compound & symmetry & functional & result \\
\hline
Mg-La-Pt-Ni compound Mg$_3$La$_3$Pt$_2$Ni & No. 189 & OFR2 & mean density of states in a window of roughly ±0.2 eV centred on E$_F$ 0.791 states/eV per atom \\
AuGaSSe & No. 156 & rev-vdW-DF2 & mean density of states in a window of roughly ±0.2 eV centred on E$_F$ 0.716 states/eV per atom; average Fermi velocity 3.917 10⁵ m/s; single-crystal elastic constant C11 51.93 GPa; single-crystal elastic constant C12 22.54 GPa; single-crystal elastic constant C13 27.95 GPa; single-crystal elastic constant C33 68.02 GPa \\